Simulation summary

HSE06+D3 predicts that copper aluminate spinel (remark: in its own antiferromagnetic order) has a net spin moment of 0.00 μB/atom.

r2SCAN+D3 predicts that TaMn2 (space group P63/mmc) (remark: in its own antiferromagnetic order) has a net spin moment of 0.00 μB/atom.